Calculated properties

transition state of the gas-phase ligand exchange Ni(EtCp)2 + Al(CH3)3 → Ni(EtCp)(CH3) + Al(EtCp)(CH3)2, 2-step triplet route, step 1 by ωB97X-D3(BJ) → Ni-C distance (bond that the reaction breaks) 2.12 Å, Ni-C Mayer bond order (bond that the reaction breaks) 1.35, Al-C distance (bond that the reaction breaks) 1.99 Å, Al-C Mayer bond order (bond that the reaction breaks) 1.01, Ni-C distance (bond that the reaction forms) 2.95 Å, Ni-C Mayer bond order (bond that the reaction forms) 0.08